Computed values

r2SCAN+rVV10 predicts that CuGeAs2 [I-42d, #122] has a mean atomic volume of 21.0 Å^3/atom.
r2SCAN meta-GGA gives a H interstitial defect in Sc3SeS2 [Immm, #71] an interstitial hydrogen binding energy of -0.45 eV, a relaxation volume Ω_rel of an interstitial hydrogen atom of 7.8 Å^3 and a change in total magnetic moment of the cell on adding one H atom of 0.00 Bohr magnetons.